{"compound": "Sr3IrC3N3", "space_group": "P63/m, No. 176", "system": "temperature: 600, carriers: holes, doping: 19", "method": "r²SCAN's bands with HSE06's correction to the gap (with spin-orbit coupling)", "theoretical band gap with spin-orbit coupling [eV]": 1.58}